Calculated properties

crystal	case	functional	remark	result
O segregated at the Σ3 (111)[1-10] symmetric tilt grain boundary in fcc Cu	area per solute atom of 0.66 nm²	RPBE	only its sign in r2SCAN was checked against measurements	solute-induced change in the work of separation per solute atom in the Rice-Wang model, lowest-energy site on either fracture surface (negative = embrittling) -1.76 eV
interstitial N at the metastable form of the coincidence interface of RuAl(110) with O-terminated α-quartz SiO2(0001)	one solute atom per 1.26 nm², matched at 10:6 surface cells, rotated by 0°, SiO2 strained by 1.1% and -1%	r2SCAN	this method missed its lab check; an idealized interface, with no sites tried inside the SiO2; the partner has distorted; the clean interface may be only metastable; may not be fully relaxed; the host has moments that may be an artifact; the interface was relaxed in a higher electronic state; the conductor would break within itself first; the fracture surfaces are metastable; the bare oxygen-rich face may have a lower form	Rice-Wang change in work of separation per solute atom, solute on the RuAl fracture surface (negative if embrittling) 0.33 eV; change in work of separation per unit area, solute on the RuAl fracture surface 0.04 J m⁻²
Cl on the Si site at the (103)[010] symmetric tilt grain boundary in C11b WSi2	area per solute atom of 1.00 nm²	PBEsol	not checked against measurements	solute-induced change in the work of separation per solute atom in the Rice-Wang model, lowest-energy site on either fracture surface (negative = embrittling) -3.97 eV
O segregant at the N-terminated Ru(0001)/TiN(111) coincidence interface	1 solute per 1.01 nm², 16:13 surface unit cell match, twist angle 13.9°, TiN strain 0.3% and 0.3%	PBEsol	the same calculation in r2SCAN missed its lab check; an idealized interface, with no sites tried inside the TiN	Rice-Wang change in work of separation per solute atom, solute on the TiN fracture surface (negative if embrittling) 0.40 eV
C_i at the tetragonal WSi2(110)/Ta-terminated WC-type TaN(0001) coincidence-lattice interface	1 solute per 0.71 nm², 4:9 surface unit cell match, twist angle 0.2°, TaN strain 3.1% and 2.3%	r2SCAN	this method missed its lab check; an idealized interface, with no sites tried inside the TaN; the host has moments that may be an artifact; the conductor would break within itself first	Rice-Wang change in work of separation per solute atom, solute on the WSi2 fracture surface (negative if embrittling) -0.19 eV; change in work of separation per unit area, solute on the WSi2 fracture surface -0.04 J m⁻²
C at the Σ9 (221)[1-10] symmetric tilt grain boundary in fcc Rh	one solute atom per 0.87 nm²	RPBE	only its sign in r2SCAN was checked against measurements	solute-induced change in the work of separation per solute atom in the Rice-Wang model, lowest-energy site on either fracture surface (negative = embrittling) -0.32 eV
magnesium substituted for silicon at the Σ11 (113)[1-10] symmetrical tilt grain boundary in fluorite-structured CoSi2	area per solute atom of 0.94 nm²	RPBE	not checked against measurements; the fracture surfaces are metastable	solute-induced change in the work of separation per solute atom in the Rice-Wang model, lowest-energy site on either fracture surface (negative = embrittling) -1.09 eV
Zr at the Ru(0001)/β-Si3N4(0001) coincidence interface	1 solute per 1.58 nm², 25:3 surface unit cell match, twist angle 30°, Si3N4 strain 2.6% and 2.6%	r2SCAN	this method missed its lab check; an idealized interface, with no sites tried inside the Si3N4; includes a transfer of charge that parted faces wouldn't have	Rice-Wang change in work of separation per solute atom, solute on the Si3N4 fracture surface (negative if embrittling) 0.93 eV; change in work of separation per unit area, solute on the Si3N4 fracture surface 0.09 J m⁻²